GaP (space group F-43m), C on Ga's site at the antiphase boundary on (110), after sliding sideways from the ideal structure, charge +1
functional: r2SCAN (VASP)
Bader charge of C (on the site nearest the fault plane): -1.1 e
shortest C-P distance (on the site nearest the fault plane): 1.958 Å
displacement of C off its site (on the site nearest the fault plane): 0.09 Å
Bader charge of C (far from the fault): -1.0 e
shortest C-P distance (far from the fault): 1.977 Å
displacement of C off its site (far from the fault): 0.02 Å

anatase TiO2 with 1 Ge for Ti in 8 formula units, stress-free, space group P-42m, the ideal anatase cell's axes a ≤ b
functional: PBEsol on r2SCAN+rVV10 geometries
remark: this method missed its lab check
optical permittivity along a: 6.46
optical permittivity along b: 6.46
optical permittivity along c: 6.08

clean (111) facet of Cu, reaction Hacac → acac* + H* (by O-H scission; Hacac = acetylacetone (enol)), cell footprint 0.88 nm²
functional: optB88-vdW//r2SCAN+rVV10
remark: r2SCAN+rVV10 missed its lab check on barriers
activation barrier (from the adsorbed state): 1.11 eV
transition-state energy (relative to the separated reactants): 0.42 eV

wurtzite AlN with 25% Sc on the cation sublattice, (0001) film, +1% biaxial strain, one Al36Sc12N48 SQS
functional: PBEsol
remark: not checked against measurements
lattice constant a: 3.259 Å
lattice constant c: 4.930 Å

amorphous InGaZnO4, O atom (bonded to 1 In, 1 Ga and 1 Zn; 3.10 Å from the defect) at an O vacancy holding one H (charge +1; as H on metal; the missing O was bonded to 1 Ga and 2 Zn; nearest metals Zn at 1.8 Å, Zn at 2.6 Å, Ga at 3.5 Å, Zn at 3.6 Å and Zn at 3.6 Å)
functional: LAK on r2SCAN geometries
remark: such values missed their lab check; a learned potential made the glass; includes a lasting rearrangement of the glass
quadrupole coupling C_Q of ¹⁷O: 4.36 MHz

amorphous indium-gallium oxide (1:1 In:Ga), O atom (bonded to 2 In and 1 Ga; 3.23 Å from the defect) at an O vacancy (charge +2; the missing O was bonded to 2 In and 1 Ga; nearest metals In at 2.2 Å, In at 2.2 Å, Ga at 2.3 Å, Ga at 3.5 Å and Ga at 3.5 Å)
functional: LAK on r2SCAN geometries
remark: such values missed their lab check; a learned potential made the glass
quadrupole coupling C_Q of ¹⁷O: 4.32 MHz

amorphous oxide with a metal composition of In:Ga:Zn = 2:2:1, Zn atom (bonded to 5 O; 3.65 Å from the defect) at interstitial H (charge +1; as a hydroxyl; nearest metals Ga at 2.4 Å, Ga at 2.4 Å, In at 2.9 Å, In at 3.1 Å and Ga at 3.1 Å)
functional: HSE06 on r2SCAN geometries
remark: such values missed their lab check; a learned potential made the glass
quadrupole coupling C_Q of ⁶⁷Zn: 22.0 MHz

the gas-phase dissociation AlH2(SMe) → AlH(SMe) + H
functional: B2GP-PLYP-D3(BJ)//ωB97X-D3(BJ)
remark: not checked against measurements
bond dissociation energy at 0 K: 3.48 eV

reaction N2* → 2 N* on Si-terminated tetragonal MoSi2(112) precovered with 16.9 Si per nm², 1.24 nm² of surface per periodic cell
functional: rev-vdW-DF2
remark: this method missed its lab check on clean surfaces' barriers; the layer has a lower arrangement that the search missed; the surface itself rearranges; counts from the reactant's rearranged layer
energy of the transition state relative to the gas-phase reactant: 0.44 eV
energy of the transition state less that on the clean surface, both relative to the gas: -0.47 eV

polar orthorhombic (Pca21) ZrO2 with Mg on 3.12% of the cation sites and compensating vacancies on 1.56% of the O sites, (001) film at 0% biaxial strain, one quasi-random Zr31MgO63 cell, uniform polarization reversal through the tetragonal structure
functional: r2SCAN
remark: the same calculation in r2SCAN+rVV10 missed its lab check; real films switch at far lower fields
intrinsic coercive field from the path's steepest slope (forward): 8.5 MV/cm
intrinsic coercive field from the path's steepest slope (backward): 6.9 MV/cm

gaseous Pt(acac), name: (acetylacetonato)platinum
functional: ωB97M-V without VV10//ωB97X-D3(BJ)
remark: not checked against measurements
mean static electronic polarizability: 15.8 Å³

alpha-Ga2O3 (space group R-3c), C on O's site, charge +4, C relaxed off the site, like an interstitial beside a vacancy
functional: r2SCAN
distance from C to O (the 2 nearest O among the neighbors of C and of its starting site): 1.32 Å
stretching force constant between C and O (the 2 nearest O among the neighbors of C and of its starting site): 28.2 eV/Å²
distance from C to Ga (the 2 nearest Ga among the neighbors of C and of its starting site): 2.79 Å
stretching force constant between C and Ga (the 2 nearest Ga among the neighbors of C and of its starting site): 0.1 eV/Å²
distance from C to Ga (the 3rd to 4th nearest Ga among the neighbors of C and of its starting site): 3.05 Å
stretching force constant between C and Ga (the 3rd to 4th nearest Ga among the neighbors of C and of its starting site): 0.4 eV/Å²

clean Si(001)-2×1, reaction SiH2Cl2(g) → SiHCl2* + H* (dissociative adsorption; SiHCl2 goes to the Si atom and H to the Ga atom) at the two atoms of one dimer (bare Si and bare Ga), 2.36 nm² cell
functional: transition-state theory on r2SCAN+rVV10
remark: this method missed its lab check on barriers
log10 of the rate constant of crossing the barrier in s⁻¹ (from the adsorbed state, 800 °C): 8.7
log10 of the rate constant of crossing the barrier in s⁻¹ (from the adsorbed state, 1000 °C): 9.2

encounter complex of MoCl5 and CH3CH(CH3)OH in the gas-phase protolysis yielding Mo(CH3CH(CH3)O)Cl4 and HCl, multiplicity = 2
functional: PBE0-D3(BJ)//ωB97X-D3(BJ)
remark: not checked against measurements
enthalpy at 298 K relative to the separated reactants: -72.1 kJ/mol

H/Si(100)-(2×1) at one H per dimer atom, reaction MoO2Br2 → MoOBr2(H)* + O* (in which its Mo-O bond parts, with what it took from the surface in brackets), 1.18 nm² periodic slab, gas held at 10 Pa
functional: transition-state theory on r2SCAN+rVV10
remark: this method missed its lab check on sticking probabilities
log10 of the net rate per site in s⁻¹, ignoring competing reactions (150 °C): -6.9
log10 of the net rate per site in s⁻¹, ignoring competing reactions (250 °C): -5.8
log10 of the net rate per site in s⁻¹, ignoring competing reactions (350 °C): -5.1
log10 of the net rate per site in s⁻¹, ignoring competing reactions (450 °C): -4.8

fluorinated (-111)-oriented surface of monoclinic-phase HfO2 with fluorine at 18.3 atoms per square nanometre, one impact of a neutral 25 eV H atom, incident along the normal, aimed at a point 0.1 Å from the highest Hf atom, on a line that passes 0.54 Å from F 1.8 Å above the top and 0.10 Å from Hf at the top, slab at 0 K, depths below the host's highest atom, negative above it
functional: r2SCAN molecular dynamics
remark: one trajectory, not a mean
distance from the projectile to its nearest atom (at 0.1 fs): 2.81 Å
distance from the projectile to its nearest atom (at 1 fs): 2.20 Å
distance from the projectile to its nearest atom (at 2 fs): 1.60 Å
distance from the projectile to its nearest atom (at 2.9 fs): 1.03 Å
distance from the projectile to its nearest atom (at 3.9 fs): 0.64 Å
distance from the projectile to its nearest atom (at 4.9 fs): 1.01 Å

sapphire (aluminum(III) oxide), Si_Al, q = -1, defect density 1×10²⁰ cm⁻³, without phonon-carrier scattering, orientational average
functional: PBEsol (partly with r2SCAN force constants) + T-matrix and Boltzmann transport
remark: the same calculation in r2SCAN missed its lab check on dopants that give free carriers; the defect's scattering is probably a little low; rough, as a distortion around the defect is nearly unstable
lattice thermal conductivity at 200 K: 33.5 W/(m K)
lattice thermal conductivity at 400 K: 18.0 W/(m K)
lattice thermal conductivity at 600 K: 12.7 W/(m K)

polar orthorhombic (Pca21) HfO2 with Sc on 12.5% of the cation sites and Nb on 12.5% of the cation sites, stress-free, one quasi-random Hf24Sc4Nb4O64 cell, single domain, axis 1 the long one and 3 along the polarization as counted from fluorite
functional: LDA
remark: not checked against measurements
piezoelectric constant e33: -1.46 C/m²
piezoelectric constant e31: -1.54 C/m²
piezoelectric constant e32: -1.50 C/m²
piezoelectric constant e15: -0.25 C/m²
piezoelectric constant e24: 0.74 C/m²

the gas-phase dissociative ionization e⁻ + HfCp2H2 → HfCpH2 + Cp⁺ + 2 e⁻
functional: r2SCAN-D4//ωB97X-D3(BJ)
remark: not checked against measurements
thermochemical threshold energy at 0 K: 12.92 eV

Si dangling bond (backed by two Si and one O) with added Br near the interface of HfO2/SiO2 on Si(001), 0.6 Å inside the Si from interface 1, where its top (001) surface meets SiO2
functional: HISS
remark: one site in one model; the site was built around H, so may be tight; a lower structure may be missing; not checked against measurements
binding energy (positive if bound) relative to a free Br atom (charge 0 before and after): 3.06 eV
binding energy (positive if bound) relative to a free Br atom (Fermi level at the VBM of Si): 2.56 eV
binding energy (positive if bound) relative to a free Br atom (Fermi level at mid-gap of Si): 3.06 eV
binding energy (positive if bound) relative to a free Br atom (Fermi level at the CBM of Si): 3.06 eV

4H-carborundum, Mo_Si, k configuration on the Si sublattice, M(q = 0) = 2 μ_B, M(q = -1) = 3 μ_B
functional: DD-r2SCAN
remark: the spin is unsure; such values missed their lab check
vertical photoionization energy (electron release from charge -1): 0.59 eV
vertical emission energy if radiative (hole capture at charge -1): 2.91 eV

the gas-phase ion-pair formation e⁻ + BMe2(OSiH3) → BMe2⁺ + SiH3O⁻ + e⁻
functional: CCSD(T)//ωB97X-D3(BJ)
remark: not checked against measurements
thermochemical threshold energy at 0 K: 9.29 eV

gas-phase reaction SnBr4 → SnBr3 + Br
functional: PBE0-D3(BJ)
bond dissociation enthalpy at 298 K: 282.1 kJ/mol
reaction entropy at 298 K and 1 bar: 152 J/(mol K)

S at the Σ5 (001) twist grain boundary in bcc Mo, one solute atom per 0.99 nm²
functional: r2SCAN
remark: only its sign was checked against measurements
Rice-Wang change in the work of separation per solute atom (negative if embrittling) (solute at its most stable site on either fracture surface): -2.33 eV
change in the work of separation per area (solute at its most stable site on either fracture surface): -0.38 J/m²

splitting of CH3CH* into CH3* + CH* on the mixed aluminum/rhodium-terminated RhAl(110) surface
functional: harmonic transition-state theory on optB88-vdW//rev-vdW-DF2
remark: the same calculation in rev-vdW-DF2 missed its lab check on barriers
log10 of the forward rate constant in s⁻¹ (200 °C): -0.3
log10 of the forward rate constant in s⁻¹ (300 °C): 2.1
log10 of the forward rate constant in s⁻¹ (400 °C): 3.8
log10 of the backward rate constant in s⁻¹ (300 °C, per site at unit coverages): 4.8

abstraction reaction SnCl4 + CH3 → SnCl3 + CH3Cl in the gas phase
functional: ωB97M-V//ωB97X-D3(BJ)
remark: this method missed its lab check on activation energies
activation enthalpy at 298 K (from separated reactants, doublet path): 50.8 kJ/mol

CH3CH2CH2CH3_ads on ruthenium (0001)
functional: detailed balance with unit sticking on rev-vdW-DF2
remark: this method missed its lab check on binding energies
log10 of the desorption rate constant in s⁻¹ (200 °C): 10.2
log10 of the desorption rate constant in s⁻¹ (300 °C): 11.1
log10 of the desorption rate constant in s⁻¹ (400 °C): 11.7

GaF3(01-12) with a single extra GaF3 formula unit, reaction Ga* + 3 F* + HCl(g) → GaF2Cl(g) + HF(g) at the added Ga atom (originally bonded to 6 F), simulation cell with a 2.01 nm² cross-section parallel to the surface
functional: rev-vdW-DF2//r2SCAN+rVV10
remark: r2SCAN+rVV10 missed its lab check on which materials etch
overall reaction energy per atom removed: 1.75 eV

SiHI2* → SiI2* + H* on the Si-terminated TaSi2(10-12) surface
functional: optB88-vdW//rev-vdW-DF2
remark: the same calculation in rev-vdW-DF2 missed its lab check
activation barrier from the adsorbed reactant: 0.25 eV

uncovered (110) face of tungsten, C atom (in CH3Al; bonded to 3 H and Al) of reacted AlMe3 (split into CH3Al (on W) and 2 × CH3 (on W)), at a coverage of 0.88/nm²
functional: RPBE ΔSCF on r2SCAN+rVV10 geometries
remark: not checked against measurements; other products may be lower
core-level C 1s binding-energy shift (relative to C bonded to 3 H and Al in gaseous AlMe3, after adding the adsorbate-free surface's work function): -1.23 eV

TiSi2 (titanium disilicide) (space group Fddd, orthorhombic), vacancy-mediated migration of indium, substituting for Si, as a complex with a vacant Si site, axes ordered a < b < c
functional: optB86b-vdW on r2SCAN geometries
remark: not checked against measurements; activation energies built on it missed their lab check
migration barrier (within the (001) plane): 0.85 eV
upper bound on the migration barrier (in all three dimensions): 1.05 eV
top of the highest hop in which the guest moves (above the lowest guest-vacancy pair): 0.79 eV

bare, unpassivated NiSi(010) (space group No. 62, Pnma setting, b shortest), surface Ni atom (bonded to 4 Si, and to Cl of the adsorbate; 0.2 Å above the adsorbate-free surface's top heavy atom) beside reacted TaCl5 (split into Cl3Ta (on Ni and Si) and 2 × Cl (on Si)), at a coverage of 0.89/nm²
functional: PBEsol ΔSCF on r2SCAN+rVV10 geometries
remark: its lab check passed, but had no case like this; the thin slab distorts; the surface is metastable, as it has a lower form; other products may be lower
core-level Ni 2p3/2 binding-energy shift (relative to the substrate's own line): -0.81 eV